Compound, System, Method, Remark, Enthalpy at 298 K relative to the separated reactants [kJ/mol]
reactant complex of the gas-phase oxidative addition Ru(CH3)Cp(CO) + CH3CH2I → Ru(C2H5)(CH3)CpI(CO), total electron spin 0, ωB97M-V//ωB97X-D3(BJ), not checked against measurements, -89.8
pre-reactive complex for the protonolysis reaction Al(CH₃O)₂(CH₃) + CH₃OH → Al(CH₃O)₃ + CH₄ in the gas phase, total electron spin 0, r²SCAN-D4//ωB97X-D3(BJ), not checked against measurements, -91.1